Calculated properties

With r²SCAN+rVV10, we obtain for a surface In atom (bonded to 3 P, and to N of the adsorbate; 0.5 Å below the adsorbate-free surface's top heavy atom) beside intact adsorbed NH3 on bare, unpassivated (110) InP (surface coverage 0.68 nm⁻²) an indium–phosphorus bond length of 2.54 Å and an interatomic distance of the In-N bond (substrate to adsorbate) of 2.33 Å.